Simulation summary

formula  symmetry  case  functional  remark  substitution energy [eV]
Mg2Cu3Zn  R-3m  Cd substituting for Zn, 1 in 4  PET-OMat-S (machine-learned potential)  -  0.6
FeCoNi  I4mm, #107  Pt_Co, 1 out of 9  DFT (PBE)  doubtful: it includes the strain energy of another functional's geometry  -0.4
ZnCdGeSiO6  R3, #146  Ga_Cd, 1 out of 4  r2SCAN+D3(BJ)  doubtful: it includes the strain energy of another functional's geometry  1.0
CuPt-ordered InGaAs2  R3m, #160  Cd_Ga, 1 out of 7  r2SCAN meta-GGA  -  0.9
kesterite-type CZTSe  -  In_Sn, 1 out of 4  MACE-MPA-0+D3(BJ) (machine-learned potential)  -  -0.3
GaAlAs2  P3m1  Hg substituting for Al, under -0.8% of biaxial strain in the (0001) plane, 1 in 9  PET-OMAD-S (machine-learned potential)  -  1.6
Hg4Te3S  P-43m, #215  Cl_Te, 1 out of 12  DFT (PBEsol)  -  -0.3
zinc oxide (ZnO)  P42/mnm, #136  N_O, 1 out of 16  r2SCAN meta-GGA  doubtful: it includes the strain energy of another functional's geometry  4.7
lanthanum oxyselenide (La2O2Se)  P-3m1, #164  Ti_La, 1 out of 12  r2SCAN meta-GGA  doubtful: it includes the strain energy of another functional's geometry  3.7
orthorhombic barium disilicide  -  P_Si (site 3 of 3), 1 out of 16  DFT (PBE)  -  -0.3
SnTiS4  P-3m1  In substituting for Ti, 1 in 4  DFT-LDA  doubtful: it includes the strain energy of another functional's geometry  3.4
Na3AsSe3  P213, #198  P_As, 1 out of 4  AM05  doubtful: it includes the strain energy of another functional's geometry  0.1
Mg3Cu2As2Te  P4/mmm, #123  Bi_Te, 1 out of 4  DFT (PBEsol)  -  1.4
In5P2As3  Cm, #8  Pb_In (next to 3 As and 1 P), 1 out of 15  PET-MAD-S 1.6 (machine-learned potential)  -  1.2
CdZn3O4  Pm  Cu substituting for Zn (site 1 of 3), 1 in 12  DFT (PBEsol)  -  2.6
GeSiO4  Cmmm  F substituting for O (next to 2 Ge and 1 Si), 1 in 16  DFT (PBE)  -  1.9
Mo4S5Se3  P3m1, #156  In_Mo (site 3 of 4), 1 out of 12  PET-OMat-S+D3(BJ) (machine-learned potential)  -  4.2
In4PAs2Sb  R3m  Si substituting for Sb, 1 in 4  DFT (PBE)  doubtful: it includes the strain energy of another functional's geometry  0.8
gallium telluride (GaTe)  -  Sb_Te in a sheet, 1 out of 18  PBE+D3(BJ)  doubtful: it includes the strain energy of another functional's geometry  1.4
Cs6ZnSnS6  Cm  P substituting for S (site 2 of 4), 1 in 12  DFT (PBE)  doubtful: it includes the strain energy of another functional's geometry  2.3
Hf3Zr3C2N2  P1, #1  S_N (next to 4 Hf and 2 Zr), 1 out of 6  PET-OMat-S (machine-learned potential)  -  1.4
SrCuSb  P63/mmc, #194  S_Sb, 1 out of 8  DFT (PBEsol)  doubtful  -0.1
Li2AgSn  F-43m, #216  Au_Ag, 1 out of 8  DFT (PBE)  -  -0.6
NbSSe  P-3m1, #164  As_Se, 1 out of 8  DFT (PBE)  doubtful: it includes the strain energy of another functional's geometry  1.7
Ga2Al2SbAs3  C2, #5  Cd_Al (next to 4 As), 1 out of 12  DFT-LDA  doubtful: it includes the strain energy of another functional's geometry  1.0
CaHF  F-43m  Ba substituting for Ca, 1 in 8  DFT (PBEsol)  -  0.9
CaZnO2  P3m1  Ag substituting for Ca (site 1 of 3), 1 in 12  MACE-MPA-0 (machine-learned potential)  -  5.5
Ta6SnGe  Pm-3, #200  As_Ge, 1 out of 4  r2SCAN meta-GGA  doubtful: it includes the strain energy of another functional's geometry  -0.1
Ga3AlO6  R3, #146  Sn_Ga (site 2 of 3), 1 out of 12  DFT-LDA  doubtful: it includes the strain energy of another functional's geometry  3.3
Co23B6  Fm-3m, #225  Ni_Co (next to 4 Co), 1 out of 23  DFT (PBE)  doubtful: it includes the strain energy of another functional's geometry  0.2
WMoS2Te2  P3m1  As substituting for Te (next to 3 W), 1 in 8  MACE-MPA-0+D3(BJ) (machine-learned potential)  -  -0.2
BaPtP  P213  Se substituting for P, 1 in 8  SevenNet-l3i5 (machine-learned potential)  -  -0.3